DFT results

Formula & Case & Theory & Shortest adsorbate–surface N–Cu distance (N of the adsorbate, Cu of the surface) [angstrom] & Shortest adsorbate–surface Ta–Cu distance (Ta of the adsorbate, Cu of the surface) [angstrom] & Maximum Ta-N bond elongation upon adsorption [%] & net Bader charge of the adsorbed molecule [e] \\
\hline
bare Cu(111) & (tert-butylimido)tris(dimethylamido)tantalum adsorbed, 1.48 nm² cell & r2SCAN+rVV10 & 2.03 & 2.85 & 12 & 0.03 \\